When Ca4Ta2O9 (P2_1/c) is calculated with hybrid DFT (HSE06), the computed Eg^dir is 5.59 eV.
We ran DFT (r2SCAN) on the (132) surface of Sr2Ca3LaCu2Zn4Si6 (C2/m) and found that its work function φ is 3.57 eV.
When VNi2Bi (Cmcm) is calculated with DFT (r2SCAN), the volume per atom is 17.2 Å³/atom.
When Ba4O(O2)3 (I4/mmm) is calculated with DFT (r2SCAN), the volume per atom is 17.7 Å³/atom.
We ran r2SCAN+rVV10 on Ni2CrTh4N7 (Immm) and found that its bulk modulus B0 is 209 GPa.
When BaSrTh2Sc4Pt2Ge2N2 (Pmma) is calculated with DFT (r2SCAN), the heat of formation is -1.29 eV atom⁻¹.
When the (101) surface of AgCuGaAlS4 (I-4) is calculated with r2SCAN+rVV10, the specific surface energy is 0.63 J/m2.
We ran DFT (PBEsol) on RuPt2 (P-3m1) and found that its D_calc is 18.81 g/cm3, its signed distance to the hull of all other phases (positive above) is 47 meV atom⁻¹ and its density of states at the Fermi level is 1.29 per eV per atom.
When the (201) surface of Ti2NbN4 (Cmmm) is calculated with DFT (PBEsol), the specific surface energy is 1.07 J/m2.
We ran hybrid DFT (HSE06) on disodium disilicate (I4cm) and found that its computed VBM–CBM gap is 5.59 eV.
When LiZn2BS4 (Pmc21) is calculated with DFT (r2SCAN), the bulk modulus B0 is 74 GPa.
We ran DFT (r2SCAN) on PbZnO2 (P-3m1) and found that its average surface energy γ_avg of the Wulff particle is 0.30 J/m2, its surface area fraction of the dominant form on the equilibrium crystal shape is 66 %, its flatness of the equilibrium crystal habit is 1, its Wulff shape elongation is 1.27, its sphericity (Wulff construction) is 0.86 and its ΔEf (5 nm particle) is -1.332 eV atom⁻¹.
When KBaBiWO6 (R3) is calculated with DFT (r2SCAN), the ε∞ (r2SCAN) is 5.25.
When Ag32O15N16TeS8 (P1) is calculated with r2SCANh, the heat of formation is 0.00 eV atom⁻¹.
When (C3AsN3BrF7)(C3AsN3F8)3 (P1) is calculated with HSE06+D3, the computed VBM–CBM gap is 5.19 eV.
We ran DFT (r2SCAN) on trisilicon tetranitride (C2/m) and found that its D_calc is 2.98 g/cm3, its signed distance to the hull of all other phases (positive above) is 134 meV atom⁻¹ and its cohesive energy Ec is 5.89 eV atom⁻¹. Measurements on Si3N4 (phase not stated) find a density of 3.19 g/cm³ (theoretical density). Measurements on Si3N4 (α, P31c) find a cohesive energy of 3993.2 kJ/mol.
We ran DFT (r2SCAN) on a (100) slab of Rb2Lu2Ti3O10 (P2_1/c) and found that its specific surface energy is 0.12 J/m2.
We ran DFT (r2SCAN) on Y12Co35PtB24 (Cmmm) and found that its bulk modulus B0 is 207 GPa.
We ran DFT (r2SCAN) on CaTa4O11 (P6322) and found that its D_calc is 7.58 g/cm3 and its cohesive energy Ec is 7.29 eV atom⁻¹. As measured, it has a density of 7.58 g/cm³ (directly measured density).
When Ti4Pt2C3 (P4/mmm) is calculated with DFT (r2SCAN), the heat of formation is -0.92 eV atom⁻¹.
When Li5TlO4 (P4_2/nmc) is calculated with DFT (r2SCAN), the bulk modulus B0 is 85 GPa.
When Ca5Tc6O24 (C2) is calculated with hybrid DFT (HSE06), the D_calc is 4.05 g/cm3 and the signed distance to the hull of all other phases (positive above) is 45 meV atom⁻¹.
We ran r2SCAN+rVV10 on NaB3C2N2 (Pm) and found that its total magnetic moment per atom is 0.00 Bohr magnetons per atom.
We ran DFT (r2SCAN) on NaNb9C6S6 (P-31m) and found that its total magnetic moment per atom is 0.00 Bohr magnetons per atom.